First-principles data

| Crystal | System | Functional | Remark | Passivation reaction energy (negative if exothermic) exchanging atoms with orthorhombic S8 and H2 molecules (Fermi level at mid-gap of Si) [eV] | Passivation reaction energy ΔE_r (products minus reactants, H2S source, 1/2 H2 by-product, E_F at mid-gap of Si) [eV] |
|---|---|---|---|---|---|
| SiO2 on Si(001) | Si dangling bond (backed by three Si, a model of the Pb1 centre) with added SH near the interface, 0.7 Å into the Si from interface 2 | HSE06 | one site in one model; the site was built around H, so may be tight; a lower structure may be missing; not checked against measurements | -1.34 | -0.91 |